Crystal & Case & Functional & Remark & ΔZPE of reaction (separated reactants → separated products) [eV] \\
\hline
Si(100)-(2×1), with one Cl on each dimer atom & etch step (*Si)GeCl3 + Cl2(g) → *SiCl + GeCl4(g) (Cl2 breaking the last Ge-Si back bond; once the site has reacted with 2 Cl2; Ge in place of the reacting Si atom), 1.18 nm² cell & r2SCAN+rVV10 & includes the strain of a crowded layer & 0.04 \\